When In1 Mg2 Rh1 (space group Cmcm) is calculated with SCAN+rVV10 (remark: doubtful: it includes the strain energy of another functional's geometry), the formation energy referenced to the P63/mmc phases of Rh3In and Mg3In is -281.9 meV/atom. When Sc on the Zr site in Ge2 O6 Zr1 (space group C2/c) (1 of 4 replaced) is calculated with HSE (remark: doubtful: it includes the strain energy of another functional's geometry), the energy of substitution is 3.33 eV.